Simulation summary

According to DFT-r2SCAN, an N dangling bond (backed by two Si) with Se in place of the N near the interface of nitrided SiO2 on Si(110) (z = 0.2 Å into Si, with z = 0 at interface 2) (remark: one site in one model; shallow levels aren't counted) has a charge state of lowest formation energy over the whole Si band gap of 0.00 e.
At the TASK level, H interstitial close to the Si(001)/HfSiO$_{4}$ interface (depth 0.2 Å in a-HfSiO$_{4}$ from interface 1, top Si(001) face/HfSiO$_{4}$, binds to 1 Si in charge state +1 and to 1 Si in charge state -1) (remark: one site in one model; shallow levels aren't counted) shows a charge state of lowest formation energy over the whole Si band gap of 1 e.